Calculated properties

| crystal | symmetry | system | theory | remark | result |
|---|---|---|---|---|---|
| K5Fe8S10 | No. 87 | - | DFT-r2SCAN | the magnetic order is undecided | highest magnetic moment on any atom 3.18 Bohr magnetons; saturation magnetic polarisation J_s 0.02 T; energetic preference for ferromagnetism over the lowest-lying alternative ordering -148 meV per magnetic atom |
| NF3 | No. 148 | - | a learned potential, harmonic, on a structure that the potential relaxed and DFT didn't | - | frequency of the softest zone-centre optic mode with a machine-learning interatomic potential (negative when imaginary) -35 cm^-1; ω_max(Γ) (MLIP, no LO-TO splitting) 1055 cm^-1; MLIP-predicted frequency of the softest cell-doubling mode (negative for an unstable mode) -36 cm^-1; largest imaginary phonon frequency from a machine-learning potential (given as negative, 0 if none) -36 cm^-1; maximum phonon frequency (machine-learning potential) 1062 cm^-1 |
| Ho4Sb3 | No. 139 | (001) slab | DFT-PBEsol | - | surface energy per unit area 0.65 J m-2 |
| Ag3PS4 | No. 31 | - | r²SCAN+rVV10 | - | B_0 54 GPa |